DFT results

monoclinic AgCoGe2O6 (C2/c, No. 15) by PBE+U -> total magnetic moment per atom 0.00 μB/atom
tetragonal nickel tantalate (P42/mnm, No. 136), ferromagnetic configuration by revTPSS -> total magnetic moment per atom 0.22 μB/atom